Computed values

Ag2In2S3Te (#5)
functional: revTPSS
remark: doubtful: it includes the strain energy of another functional's geometry
energy of mixing from AgInTe2 and AgInS2 in the I-42d structure: 14.42 meV/atom